Calculated properties

monoclinic ordered Sn₀.₃₇₅Ge₀.₅₆₂₅Si₀.₀₆₂₅ (Cm, #8), neutral vacancy on the tin sublattice (V_Sn) (site 1 of 6), 32-atom supercell | LDA | N(E) within ~0.4 eV of E_F 0.200 states/eV per atom